DFT results

face-centered cubic Pb was studied in PBE, where its bulk modulus equals 40 GPa. In the lab, it shows a bulk modulus of 45.8 GPa.
SnPbBr6 in R3, no. 146 was studied in PBE+D3, where its bulk modulus equals 13 GPa.